BLYP gives SrSc2PbO6 (P4/mmm, No. 123) (external pressure of 3 GPa) a density of states within about 0.2 eV of the Fermi level of 0.954 states/eV per atom.
GFN1-xTB (tight binding) predicts that SnSi3C2Ge2 (Cm, No. 8) ((010) in-plane biaxial strain of +1%) has a density of states within about 0.2 eV of the Fermi level of 0.262 states/eV per atom, an energy relative to the unstrained cell of 2.460 meV/atom and a mean in-plane stress, positive in tension of 1.902 GPa.
rVV10 gives CdSiP2 (P3m1) a density of states within about 0.2 eV of the Fermi level of 0.360 states/eV per atom and a mean Fermi velocity of 3.371 10⁵ m/s.
AM05 gives TaWN2 (Pmm2, No. 25) ((010) in-plane biaxial strain of +2%) a density of states within about 0.2 eV of the Fermi level of 0.425 states/eV per atom and a mean Fermi velocity of 4.860 10⁵ m/s.
r²SCAN gives Pb2NbTiO6 (P4/mmm, No. 123) (under uniaxial strain of +2% in the [110] direction) a density of states within about 0.2 eV of the Fermi level of 0.239 states/eV per atom, a spin polarisation near the Fermi level of 25.17 % and a largest spin moment on one atom of 0.400 μB.
rSCAN predicts that rock-salt TiN (Fm-3m) has a density of states within about 0.2 eV of the Fermi level of 0.404 states/eV per atom and a mean Fermi velocity of 7.377 10⁵ m/s.
r2SCAN+D3(BJ) predicts that NbMo2S3Se3 (P3m1, No. 156) (under biaxial strain of +2.25% in the (0001) plane, other dimensions fixed) has a density of states within about 0.2 eV of the Fermi level of 0.295 states/eV per atom, an energy relative to the unstrained cell of 14.39 meV/atom and a mean in-plane stress, positive in tension of 5.291 GPa.
PW91 gives ZrTi3Si3Ge (Pm, No. 6) ((010) in-plane biaxial strain of -1.5%) a density of states within about 0.2 eV of the Fermi level of 0.278 states/eV per atom.
LDA predicts that ordered NbS1.5Se0.5 (P3m1, No. 156) (external pressure of 1.5 GPa) has a density of states within about 0.2 eV of the Fermi level of 0.890 states/eV per atom.
GGA-PBE gives In2Ga3PSb4 (R3m, No. 160) (under biaxial strain of -3% in the (10-10) plane, other dimensions fixed) (remark: doubtful: the k-mesh, or the interpolation on it, may be too coarse) a density of states within about 0.2 eV of the Fermi level of 0.079 states/eV per atom.
vdW-DF-C09 predicts that ordered SnS1.5Se0.5 (P3m1, No. 156) has a density of states within about 0.2 eV of the Fermi level of 0.398 states/eV per atom.
GGA-PBE gives quaternary Heusler MnFeCoGe a density of states within about 0.2 eV of the Fermi level of 0.599 states/eV per atom, a mean Fermi velocity of 1.639 10⁵ m/s, a spin polarisation near the Fermi level of 90.70 % and a largest spin moment on one atom of 2.623 μB.
GGA-PBEsol gives TaWCo6 (P-6m2, No. 187) ((11-20) in-plane biaxial strain of -2.4%) a density of states within about 0.2 eV of the Fermi level of 0.899 states/eV per atom and an energy relative to the unstrained cell of 25.07 meV/atom.
LDA predicts that Ta2WRu (P4/mmm, No. 123) has a density of states within about 0.2 eV of the Fermi level of 0.442 states/eV per atom.
GGA-PBE predicts that Pd2Pt2GeSi3 (Pm) has a density of states within about 0.2 eV of the Fermi level of 0.285 states/eV per atom.
GGA-PBEsol predicts that VFe2Co (P4/mmm, No. 123) (uniaxial ε_[100] = +1.5%, ε⊥ = 0) (remark: doubtful) has a density of states within about 0.2 eV of the Fermi level of 1.026 states/eV per atom, a mean Fermi velocity of 2.168 10⁵ m/s, a spin polarisation near the Fermi level of -61.86 %, a largest spin moment on one atom of 1.845 μB, an energy relative to the unstrained cell of 2.330 meV/atom and a uniaxial stress, positive in tension of 4.020 GPa.